Simulation summary

## Al$_{2}$PAs (space group R3m, #160), (11$\bar{2}$0) facet, 3.9 Å film
WC results
ionization potential: 6.05 eV

## Ge$_{3}$C (space group P3m1, #156), (11$\bar{2}$0) facet, 7.2 Å film
DFT (PBE) results
ionization potential: 4.43 eV

## Bi$_{3}$Sb$_{3}$Se$_{3}$Te$_{5}$S, 2D form
DFT-LDA results
remark: doubtful
ionization potential: 5.34 eV

## xenotime YPO$_{4}$, (110) facet, 7.3 Å film
PBE0 results
ionization potential: 8.85 eV